Calculated properties

PBEsol+DMFT run on Ti2V2W3 (R-3m) finished: largest long-lived d-shell local moment in the paramagnetic state = 0.478 μB, max. d-shell μ_inst = 1.917 μB, quasiparticle mass enhancement factor m*/m_b = 1.268
CAM-B3LYP run on Al5InP2As3Sb (Pmm2) (remark: doubtful: it includes the strain energy of another functional's geometry) finished: E_mix (ref. In6P2As3Sb and Al6P2As3Sb, both Pmm2) = 10.68 meV per atom
DFT-r2SCAN run on Rb2N3I(100) surface (P4/mbm), film 9.3 angstroms in thickness finished: ionization potential (IP) = 5.45 eV
r²SCAN+D3(BJ)-ATM run on TiSi3C4(010) surface (Cm), film 4.7 angstroms in thickness finished: surface energy = 2.63 J/m²
DFT-HSE06 run on ScV2B6(10-10) surface (P6/mmm), film 18.1 angstroms in thickness finished: calculated band gap = 0.00 eV
PBEsol+DMFT run on CoNi2Ga3 (P4/mmm), Fe substituting for Co, 1 in 4 finished: largest long-lived d-shell local moment in the paramagnetic state = 0.281 μB, max. d-shell μ_inst = 1.715 μB
PBEsol+SOC run on CeCoGe3 (I4mm) finished: D(E) averaged from about 0.2 eV below to about 0.2 eV above E_F = 1.468 states/eV per atom
DFT-r2SCAN run on Hf3Zr2C3N2 (Cm), S-on-C substitution (site 1 of 3), sublattice concentration 1/9 finished: length of lattice vector a = 5.722 Å, lattice parameter b = 3.301 Å, c-axis lattice parameter = 13.58 Å, mean distance between the dopant and its 6 nearest neighbours = 2.524 Å, relative change in mean atomic volume = 2.694 %
DFT-PBEsol run on Ni4Co3In3 (P2/m) finished: E_form = 0.24 eV/atom
DFT-PBEsol run on Ru2Co2NiRh (Pmm2) finished: D(E) averaged from about 0.4 eV below to about 0.4 eV above E_F = 1.331 states/eV per atom, electron spin polarization in an energy window around E_F = -19.33 %, highest spin moment of any atom = 1.540 μB, E_mix (ref. RuCoNi and RuCoRh, both Pmm2) = 8.539 meV per atom
DFT (LDA) run on In3GaAs4 (P-4m2), Sn-on-In substitution (site 3 of 3), sublattice concentration 1/12 (remark: doubtful: it includes the strain energy of another functional's geometry) finished: ΔE_sub = 0.77 eV
r²SCAN+SOC run on TiVW(100) surface (P4/nmm), film 7.7 angstroms in thickness finished: workfunction = 3.66 eV
DFT-r2SCAN run on Zr2CoGa (P21/m) finished: volume = 17.9 Å^3/atom
DFT-HSE06 run on Sr5S4Se (C2/m), (100) surface, 18.4 Å film finished: average nearest-neighbor distance = 2.910 Å, slab thickness between the outermost nuclei = 17.07 Å, minimum interatomic distance = 2.731 Å
DFT-r2SCAN run on Sr2ZnGa3Al4 (P-4m2), neutral Sr vacancy, 40-atom supercell, referenced to the pure elements finished: ΔE_f = 3.11 eV
WC run on Ni2AuSn4(11-20) surface (R-3m), film 10.5 angstroms in thickness finished: D(E) averaged from about 0.2 eV below to about 0.2 eV above E_F = 0.500 states/eV per atom
rMS-RPBEl run on PdAuAg6 (P-6m2) finished: D(E) averaged from about 0.4 eV below to about 0.4 eV above E_F = 0.285 states/eV per atom
rMS-RPBEl run on Li2IrCl6 (R-3) finished: net magnetic moment μ = 0.11 μB/atom
DFT-r2SCAN run on MgY2N (P63/mmc), Ni-on-Mg substitution, sublattice concentration 1/8 finished: length of lattice vector a = 3.492 Å, c-axis lattice parameter = 16.41 Å, relative change in mean atomic volume = -2.349 %
HISS+SOC run on SrLaAuGe(110) surface (F-43m), film 7.9 angstroms in thickness finished: D(E) averaged from about 0.2 eV below to about 0.2 eV above E_F = 0.173 states/eV per atom
PET-MAD-S 1.6 (machine-learned potential) run on HfZrW2C4 (C2/m) (remark: without LO-TO splitting) finished: maximum zone-center phonon frequency (no LO-TO splitting) = 711 cm^-1
DFT-PBEsol run on Zr3Nb2Sn3 (P63/mcm), In-on-Sn substitution, sublattice concentration 1/12 finished: ΔE_sub = 0.68 eV
DFT-HSE06 run on Mg3Ga (P-6m2), neutral H at an interstitial site, supercell size: 48 atoms (remark: doubtful) finished: D(E) averaged from about 0.4 eV below to about 0.4 eV above E_F = 0.352 states/eV per atom
DFT-PBEsol run on Ag5Al4 (I4/mmm) finished: D(E) averaged from about 0.4 eV below to about 0.4 eV above E_F = 0.272 states/eV per atom